DFT results

* As$_2$BaFe$_2$ [I4/mmm]: HSE06 hybrid DFT smallest principal electron effective mass 0.20 m₀, largest eigenvalue of the electron effective-mass tensor 0.31 m₀, m*$_{DOS}$ (electrons) 0.27 m₀, effective density of states in the conduction band at 300 K 3.6e+18 cm^-3, effective hole mass 0.74 m₀, smallest principal hole effective mass 0.51 m₀
* CrB-type NdPt: r2SCAN meta-GGA absorptive part of the interband relative permittivity at 3 eV 14, absorptive part of the interband relative permittivity at 5 eV 7.8
* AgBrClCs [P4/nmm]: r2SCAN + spin-orbit coupling E$_g$ (r2SCAN+SOC) 2.48 eV
* Nb3C2 [R-3c]: r2SCAN meta-GGA unscreened Drude plasma energy 3.92 eV, lowest bare plasma energy over all polarisations 3.21 eV, lowest plasmon energy ħω_pl 19.63 eV, fraction of incident sunlight absorbed by an opaque specimen 44 %, fraction of daylight transmitted by a 10-nm-thick film 19 %, spectral extent of optical hyperbolicity 0.00 eV
* CoMn [Imma]: r2SCAN meta-GGA reflectance at 450 nm 50 %, reflectance at 550 nm 47 %, reflectance at 633 nm 47 %, reflectance at 650 nm 47 %
* In$_3$MgTe$_8$Y$_3$ [R$\bar{3}$m]: r2SCAN+rVV10 electronic density of states at the Fermi level N(E$_F$) 0.45 per eV per atom
* BeGeSb2 [I-42d]: r2SCAN+rVV10 ΔH$_f$ 0.0 eV per atom
* Ca5AuZn2 [I4/mcm]: r2SCAN meta-GGA shear modulus of elasticity 13.1 GPa, Young's modulus of elasticity 34.8 GPa, Poisson's ratio ν 0.33, mass density 3.85 g/cm^3, bulk modulus B 33.9 GPa, universal anisotropy index (5G_V/G$_R$ + K$_V$/K$_R$ − 6) 0.62
* Ba$_4$GeSb [Pnma]: r2SCAN meta-GGA mean Bader charge on barium atoms 1.02 e, mean Bader charge on germanium atoms -2.16 e, mean Bader charge on antimony atoms -1.94 e
* C$_{14}$H$_{12}$N$_4$O$_3$S [P2$_1$]: r2SCAN+rVV10 H–N nearest-neighbor distance 1.02 Å, C–H nearest-neighbor distance 1.08 Å, O–N nearest-neighbor distance 1.22 Å, C–N nearest-neighbor distance 1.31 Å, NN C–C separation 1.38 Å, O–S nearest-neighbor distance 1.49 Å
* F$_6$KLiNp [P$\bar{3}$1c]: r2SCAN shifted to the HSE06 gap direct-transition absorption onset at α = 1 × 10⁴ cm⁻¹ 4.38 eV, theoretical onset–gap separation (E$_{onset}$ − E$_{gap}$) 0.17 eV, direct-transition absorption onset at α = 10 × 10⁴ cm⁻¹ 7.97 eV, direct absorption coefficient at 589 nm 0.00 per μm, ideal solar cell efficiency for a 0.5 μm thick absorber with direct absorption only 0.0 %
* Bi$_{10}$Te$_3$ [R$\bar{3}$m]: r2SCAN+rVV10 absorptive part of the interband relative permittivity at 0.5 eV 53, absorptive part of the interband relative permittivity at 0.75 eV 40, absorptive part of the interband relative permittivity at 1 eV 38, absorptive part of the interband relative permittivity at 1.25 eV 41, absorptive part of the interband relative permittivity at 1.5 eV 46, absorptive part of the interband relative permittivity at 2 eV 51
* AsC$_2$GeV$_4$ [P$\bar{6}$m2]: r2SCAN meta-GGA theoretical VBM–CBM gap 0.0 eV
* AsRh$_2$SbTi$_2$ [Pm]: r2SCAN meta-GGA Pugh ratio (K/G) 2.64, longitudinal sound velocity v$_L$ 5.61 km s⁻¹, transverse speed of sound 2.81 km s⁻¹, mean sound velocity v$_m$ 3.16 km s⁻¹, Θ$_D$ 359 K, κ$_{ph}$,min 0.91 W/(m·K)
* LiP$_2$Se$_6$V [C2]: r2SCAN+rVV10 in-plane effective mass of holes 1.5 m₀, density of states effective mass of holes 1.3 m₀, effective valence band density of states (300 K) 3.9e+19 cm^-3, ΔE to next VB (same spin) 0.43 eV, separation of the valence-band edges of the two spin channels 0.72 eV
* FeGaTi$_2$ [P4/mmm]: r2SCAN meta-GGA number of 3d electrons per titanium atom in filled states 2.9, occupied Ti 3d band centre relative to E$_F$ -2.06 eV, number of 3d electrons per iron atom in filled states 6.8, occupied Fe 3d band centre relative to E$_F$ -2.30 eV, number of 4s electrons per gallium atom in filled states 1.2, occupied Ga 4s band centre relative to E$_F$ -7.12 eV